Calculations on the Pt(acac)2/H2O2 thermal ALD process for Pt on Pt(111) (doses: 10 Pa for 2 s then 100 Pa for 10 s, with 5 s purges, acac: acetylacetonate) with a mean-field microkinetic model on rev-vdW-DF2 (worse than guessing on published processes) (remark: this model missed its lab check; the model has no sink for the precursor's carbon, so any that stays limits growth; saturation is unsure, as dense layers rebuild the surface; self-limited growth, with solid C favoured) yield a net growth per cycle (GPC) of Pt at 100 °C of 0.66 atoms/nm².